According to HSE, a B_C-S_C pair in cubic carbon (C) (Fd-3m, #227) (charge 0, spin 1/2, about Cs symmetry, nucleus: C with 4 C at 1.53 to 1.56 Å, 2.98 Å from the atom with the most spin, mean of 2 alike) has an isotropic ¹³C hyperfine coupling a of 27.7 MHz, an axial ¹³C hyperfine coupling b (A∥ = a + 2b) of 0.80 MHz, a net spin on the atom (in its Voronoi cell) of 0.007 electrons, a net s spin on the atom (in its PAW sphere) of 0.004 electrons and a net p spin on the atom (in its PAW sphere) of 0.002 electrons.

At the PBEsol on HSE06 geometries level, a Be_Si-Be_Si pair in 4H-carborundum (P6_3mc, #186) (4H polytype, charge -1, spin 1/2, on the hexagonal site of Si and the hexagonal site of Si, about C1 symmetry, nucleus: C with 3 Si at 1.86 to 1.87 Å, with the most spin) shows an isotropic ¹³C hyperfine coupling a of 31.2 MHz, an axial ¹³C hyperfine coupling b (A∥ = a + 2b) of 30.2 MHz and a net spin on the atom (in its Voronoi cell) of 0.326 electrons.